1. amorphous Si3N4 with 4.3 NH2 and 4.3 NH per nm², surface N atom (bonded to 3 Si, and to C of the adsorbate; 1.4 Å below the adsorbate-free surface's top heavy atom) beside intact adsorbed butanal, coverage 0.86 per nm²: r²SCAN on r²SCAN+rVV10 geometries (remark: one small patch, and a learned potential made the glass; the surface is metastable, as it has a lower form; at best metastable, as a reacted form is lower) Bader charge of N (ground state) -1.93 e, Bader charge of N (with the core hole, counting its charge) -1.55 e